First-principles data

orthorhombic Cs$_2$Fe$_4$SbP$_3$ in #38; WC (remark: doubtful: it includes the strain energy of another functional's geometry); energy of mixing from CsFe2P2 and CsFe2Sb2 in the I4/mmm structure 50.66 meV/atom